Computed values

At the ωB97X-D3(BJ) level, the product complex of the gas-phase ligand exchange TiI4 + In(CH3)3 → Ti(CH3)I3 + In(CH3)2I (singlet) shows a Ti–I distance (bond broken in the reaction) of 2.77 Å, a MBO(Ti–I) for the bond broken during the reaction of 0.71, an In–C distance (bond broken in the reaction) of 4.31 Å, a MBO(In–C) for the bond broken during the reaction of 0.00, a d(Ti–C) for the bond formed by the reaction of 2.01 Å and a Mayer bond order of the new Ti–C bond made by the reaction of 1.26.